First-principles data

With r2SCAN+rVV10, we obtain for the ligand transfer F* + GeCl4 → Cl* + GeFCl3, which hands Cl to a top Al atom (originally bonded to 2 O and 2 F) on a-Al2O3 surface, F surface density 7.2 nm⁻² (lateral cell area of 1.11 nm²) (remark: one patch of a glass that a learned potential made; the surface is metastable, as it has a lower form) an interatomic Cl-Al distance in the activated complex (bond made by the reaction) of 2.18 Å, an interatomic Ge-F distance in the activated complex (bond made by the reaction) of 1.84 Å, a r(Ge-Cl) at the TS, bond broken of 2.78 Å, a r(F-Al) at the TS, bond broken of 1.94 Å and a lower-bound estimate of the imaginary harmonic frequency at the transition state of 76 1/cm.